Simulation summary

[HSE06 on r2SCAN+rVV10 geometries] B1-phase Al0.67Sc0.33N with Ti occupying 6.25% of the cation sites and 2.08% of the cation sites vacant for charge compensation, σ = 0, single SQS configuration, Al28Sc16Ti3N48 (remark: the same calculation in r2SCAN+rVV10 missed its lab check): ΔE vs. wurtzite (B4) = 56.4 meV per formula unit